Within HSE, Si on Al's site next to Si on Al's site in θ-Al2O3 (C2/m) (charge +1, spin 1/2, on the Al site with 4 O at a mean 1.77 Å and the Al site with 4 O at a mean 1.77 Å, about Cs symmetry, nucleus: O with 1 Si at 1.71 Å and 3 Al at 2.00 to 2.06 Å, 1.71 Å from the atom with the most spin, mean of 2 alike) (remark: this charge is never the stable one) is found to have a net p spin on the atom (in its PAW sphere) of 0.031 electrons.
The Ba-Cu pair (Ba_{Hf}–Cu_{i}) in monoclinic HfO2 (charge +1, spin 1, about C1 symmetry, nucleus: O with 1 O at 2.04 Å and 4 Hf at 2.14 to 2.75 Å, 4.88 Å from the atom with the most spin) was studied in HSE, where its net p spin on the atom (in its PAW sphere) equals 0.443 electrons.
Within HSE, Ru on the Ga site in GaN (charge -1, spin 2, about Cs symmetry, nucleus: N with 3 Ga at 1.89 to 1.91 Å and 1 Ru at 2.16 Å, 2.16 Å from the atom with the most spin) (remark: the ground state is unsure) is found to have a net p spin on the atom (in its PAW sphere) of 0.077 electrons.